First-principles data

- H-adsorbed bcc Mo(110), 1 H atom per simulation cell, lateral cell area of 112 Å²: r2SCAN (remark: not checked against measurements) share of surface-reflected electrons that conserve k∥ 0.92, interband share of electron reflection 0.11